DFT results

compound	space group	theory	remark	energy of mixing from IrSbTe and CoSbTe in the P213 structure [meV/atom]
rhombohedral IrCo$_{3}$Sb$_{4}$Te$_{4}$	R3, no. 146	SCAN	doubtful: it includes the strain energy of another functional's geometry	5.812